First-principles data

Within r2SCAN+rVV10, Sc+Mo co-substituted HfO₂ with the tetragonal P42/nmc structure (cation-site fractions: 6.25% Sc, 3.12% Mo) (stress-free, one quasi-random Hf29Sc2MoO64 cell) is found to have an effective coordination number of O of 3.2 and a mean bond length around O of 2.117 Å.
the gas-phase dissociation Hf(OMe)3(OSiMe3) → Hf(OMe)3 + OSiMe3 was studied in ωB97M-V//ωB97X-D3(BJ) (remark: not checked against measurements), where its bond dissociation energy at 0 K equals 5.99 eV.
The step along [-111] on the (211) surface of W (Im-3m) (unreconstructed, one layer high, from the vicinal (734) surface with terraces 15.6 Å wide, mean over the W atoms with 12 neighbours within 3.28 Å) was studied in GGA-PBEsol, where its outward displacement from the bulk position normal to the vicinal surface equals 0.03 Å, its average relative bond-length change Δd/d_bulk equals -0.7 % and its occupied d-band center relative to the Fermi level equals -2.71 eV.
Within r²SCAN, an O atom (bonded to 2 Ga and 1 Zn; 3.09 Å from the defect) at an O vacancy holding two H (charge 0; as two H on metals; the missing O was bonded to 1 In, 1 Ga and 2 Zn; nearest metals Zn at 1.9 Å, Zn at 2.0 Å, In at 2.2 Å, Ga at 2.3 Å and Ga at 3.6 Å) in amorphous In-Ga-Zn-O (In:Ga:Zn = 1:4:1) (remark: not checked against measurements; a learned potential made the glass; includes a lasting rearrangement of the glass; with the core hole its sign may differ) is found to have an O 1s binding energy shift in the initial-state approximation, relative to the O mean in the pristine film of 0.14 eV and an initial-state O 1s core-level binding energy shift relative to the same atom in the defect-free structure of 0.04 eV.
Substitutional chromium on the magnesium site in MgO (charge +2, spin 1, about C2h symmetry, nucleus: Mg with 6 O at 2.06 to 2.14 Å, 3.01 Å from the atom with the most spin, mean of 8 alike) was studied in DD-PBE0 on HSE06 geometries (remark: the isotropic part lacks core polarization), where its ²⁵Mg isotropic hyperfine coupling constant equals -0.71 MHz and its b(²⁵Mg) = (A∥ − a)/2 equals -0.20 MHz.
Within LAK with a full core hole on r2SCAN geometries, an O atom (neighbours Ga at 1.84 Å (which has 4 O), Ga at 1.96 Å (5 O), Zn at 2.02 Å (4 O); 1.92 Å from the defect) at an O vacancy (charge +2; the missing O was bonded to 2 Ga and 1 Zn; nearest metals Ga at 1.9 Å, Ga at 2.0 Å, Zn at 2.2 Å, Zn at 3.1 Å and Ga at 3.2 Å) in a-Ga-Zn-O (cation ratio Ga:Zn = 1:1) (1 eV broadening, energy scale calibrated to ZnO's measured peak) (remark: not checked against measurements; a learned potential made the glass) is found to have a cross section at the 1st of 2 maxima in the O K-edge NEXAFS spectrum of 1.04 Mb and a σ_abs at O K-edge peak 2 of 2 of 0.43 Mb.
An O atom (neighbours Ga at 1.97 Å (which has 4 O), Zn at 1.97 Å (4 O), Zn at 2.10 Å (4 O), Zn at 2.11 Å (4 O); 3.89 Å from the defect) at an O vacancy (charge 0; the missing O was bonded to 3 Ga; nearest metals Ga at 1.6 Å, Ga at 1.7 Å, Zn at 3.4 Å, Zn at 3.4 Å and Ga at 3.5 Å) in a-Ga-Zn-O (cation ratio Ga:Zn = 2:1) was studied in r²SCAN (remark: not checked against measurements; a learned potential made the glass; includes a lasting rearrangement of the glass; with the core hole its sign may differ), where its O 1s binding energy shift in the initial-state approximation, relative to the O mean in the pristine film equals 0.73 eV and its initial-state O 1s core-level binding energy shift relative to the same atom in the defect-free structure equals 0.85 eV.
Within transition-state theory with Eckart tunneling on ωB97M-V//ωB97X-D3(BJ), Co(CH₂CHCH₂)(CO)₂ + CH₃CH₂I → Co(CH₂CHCH₂)(C₂H₅)I(CO)₂ (gas phase, oxidative addition) (remark: this method missed its lab check on rates; may be far slower at low pressure; backside and radical paths weren't searched) is found to have a log10 k at 100 °C (high-pressure limit, k in cm³ molecule⁻¹ s⁻¹) of -32.8, a log10 k at 200 °C (high-pressure limit, k in cm³ molecule⁻¹ s⁻¹) of -29.2, a log10 k at 300 °C (high-pressure limit, k in cm³ molecule⁻¹ s⁻¹) of -26.7 and a log10 k at 400 °C (high-pressure limit, k in cm³ molecule⁻¹ s⁻¹) of -25.0.
The vacancy-antimony pair (V_{Si}–Sb_{Si}) in zinc-blende Si₀.₅Ge₀.₅ (#216) (an ordered alloy, net spin 2 μB at charge -1 and 1 μB at charge -2) was studied in HSE06 (remark: the same atoms are lower as another defect; the spin is unsure; a lower electronic state was found; it has rearranged away from the named sites; such values missed their lab check), where its lattice relaxation energy in charge state -2, starting from the relaxed structure of charge state -1 equals 0.53 eV.
Within G0W0@ωB97X-D3(BJ)//ωB97X-D3(BJ), gaseous Ir(CO)(PF3) (name: carbonyl(trifluorophosphine)iridium) (remark: not checked against measurements) is found to have a BE of occupied level 13 (levels counted from the highest, degeneracies grouped) of 19.0 eV, a BE of occupied level 14 (levels counted from the highest, degeneracies grouped) of 19.6 eV, a BE of occupied level 15 (levels counted from the highest, degeneracies grouped) of 19.8 eV, a BE of occupied level 16 (levels counted from the highest, degeneracies grouped) of 22.9 eV, a BE of occupied level 17 (levels counted from the highest, degeneracies grouped) of 35.5 eV and a BE of occupied level 18 (levels counted from the highest, degeneracies grouped) of 38.6 eV.
Within rev-vdW-DF2, an adlayer of Al(CH3) on Al-terminated NiAl(100) (1.0 nm² cell) (remark: at best metastable in rev-vdW-DF2; a forced packing, past saturation) is found to have a WF at 11.0 per nm² of 4.09 eV and a mean net charge per adsorbate from Bader analysis, coverage 11.0 per nm² of -0.04 e.
the reaction (CH3)2NNH2* → N(CH3)2* + NH2* on Rh(111) precovered with 1.3 hfac per nm² (1.57 nm² cell, hfac: hexafluoroacetylacetonate) was studied in r2SCAN+rVV10//rev-vdW-DF2 (remark: the same calculation in rev-vdW-DF2 missed its lab check on clean surfaces' barriers; the slab's lower magnetic state isn't used), where its activation energy from the adsorbed reactant equals 0.71 eV.